Calculated properties

Within HSE06, the Vac<sub>Si</sub>–B<sub>Si</sub> pair in silicon (charge 0, spin 1/2, about Cs symmetry, nucleus: Si with 3 Si at 2.34 Å, with the most spin) (remark: the isotropic part lacks core polarization) is found to have an isotropic hyperfine constant a(²⁹Si) of -287 MHz and an axial spin-dipolar term b of the ²⁹Si A-tensor (A∥ = a<sub>iso</sub> + 2b) of -56.6 MHz.